{"formula": "Li4PbN2", "sg": "I41/amd", "xc": "MACE-MPA-0 (machine-learned potential)", "lowest zone-centre optic mode frequency (negative when imaginary) [cm-1]": -81.66}